DFT (PBEsol) predicts that the Fe-Ru-Pd compound Fe2RuPd (Pmmm, orthorhombic) has a ρ_calc of 10.50 g cm⁻³, a mean nearest-neighbor separation of 2.531 angstrom, a lattice parameter a of 2.630 angstrom, a b lattice parameter of 3.627 angstrom, a lattice constant c of 5.291 angstrom and a mean distance d_avg of the 12 nearest atoms from the Ru site of 2.584 angstrom.
DFT (PBEsol) gives ordered In0.2Sc0.8N (I4/m, tetragonal) a ρ_calc of 5.298 g cm⁻³, a mean nearest-neighbor separation of 2.188 angstrom, a lattice parameter a of 7.130 angstrom, a lattice constant c of 4.496 angstrom and a mean distance d_avg of the 6 nearest atoms from the In site of 2.308 angstrom.
rev-vdW-DF2 gives ordered HfS1.5Se0.5 (P3m1, trigonal) a ρ_calc of 6.404 g cm⁻³, a mean nearest-neighbor separation of 2.564 angstrom, a lattice parameter a of 3.646 angstrom, a lattice constant c of 23.97 angstrom and a mean distance d_avg of the 6 nearest atoms from the Hf site of 2.576 angstrom.
DFT (PBEsol) gives Zn2Cd2STe3 (Pm, monoclinic) a ρ_calc of 5.591 g cm⁻³, a mean nearest-neighbor separation of 2.566 angstrom, a lattice parameter a of 7.434 angstrom, a b lattice parameter of 4.306 angstrom, a lattice constant c of 7.558 angstrom and a conventional-cell β of 109.0 degrees.